First-principles data

AgGaPH in P3m1
functional: PET-MAD-S 1.6 (machine-learned potential)
enthalpy of formation: 0.1 eV atom⁻¹

NiCrF6 in R-3, no. 148
functional: DFT-PBEsol
enthalpy of formation: -2.2 eV atom⁻¹

AlIn3 in P6_3/mmc, no. 194
functional: PET-MAD-S 1.6 (machine-learned potential)
enthalpy of formation: 0.1 eV atom⁻¹

CdSn4Te5 in I4/mmm, no. 139
functional: rMS-RPBEl
enthalpy of formation: -0.3 eV atom⁻¹